DFT-r2SCAN run on SrPdAsO₆ in #149 finished: hyperbolic bandwidth = 0.00 eV, average interband ε₂ between 800 and 2500 nm = 4.8
DFT-r2SCAN run on ordered K₁.₅Na₀.₅RhO₃ in #12 finished: nearest-neighbour bond length d(Rh–O) = 2.04 angstrom, nearest-neighbour bond length d(Na–O) = 2.30 angstrom, nearest-neighbour bond length d(K–O) = 2.52 angstrom
DFT-r2SCAN run on Zr₂Co₂Ir₂ZnIn in #115, Mössbauer hyperfine parameters of 193Ir finished: isomer shift (IS) at the Ir site relative to Ir metal = 0.75 mm/s
DFT-r2SCAN run on WNi₆Pt₅ in #71 finished: mean Bader charge on tungsten atoms = 1.12 e, mean Bader charge on nickel atoms = 0.25 e, mean Bader charge on platinum atoms = -0.52 e
DFT-r2SCAN run on KBeP in C2/m finished: V/N = 22.7 Å3/atom
DFT-r2SCAN run on Mn2Ir5GaB2 in P4/mbm finished: density of states at the Fermi level with spin-orbit coupling = 0.25 per eV per atom
DFT-r2SCAN run on Sr₂Ce₂Ge₂O in #139 finished: formation enthalpy = -1.46 eV/atom
r2SCAN shifted to the HSE06 gap run on Cs2Cu3SnF12 in R-3m finished: direct absorption edge (α = 1 μm⁻¹) = 5.05 eV, theoretical absorption onset relative to the band gap = 0.39 eV, direct absorption edge (α = 10 μm⁻¹) = 5.71 eV, direct optical absorption coefficient α at λ = 589 nm = 0.00 per μm, maximum theoretical PV efficiency for a 0.5-micrometer-thick absorber (direct absorption only) = 0.0 %
DFT-r2SCAN run on Sc8Ti in I4/mmm finished: mean Ti spin moment together with the spin it induces in its surroundings = 1.86 Bohr magnetons
r2SCAN+rVV10 run on LiTlZn₂Br₆ in #15 finished: formation enthalpy = -1.09 eV/atom
DFT-r2SCAN run on CsCl-type TaW finished: reflectivity at 450 nm = 48 %, reflectivity at 550 nm = 47 %, reflectivity at 633 nm = 53 %, reflectivity at 650 nm = 56 %
r2SCAN+rVV10 shifted to the HSE06 gap run on C₁₉H₁₃CoNO₅ in #15 finished: n(589 nm) at 7° from c = 1.69, refractive index (589 nm, nearly ⊥ bc plane) = 1.82, index of refraction for b-polarized light (589 nm) = 2.20